Calculated properties

crystal & system & method & remark & stable charge state at the VBM of amorphous In$_2$O$_3$ [e] \\
\hline
an O vacancy with added NH near the interface of amorphous HfO2 on amorphous In2O3 & 2.4 Å into the amorphous In2O3 from interface 1 & TASK & one site in one model; shallow levels aren't counted; the passivant doesn't stay bonded at the defect; the defect moves or rebonds away from this site; includes a wider rearrangement of the stack; a more oxidized form may be more stable & 6 \\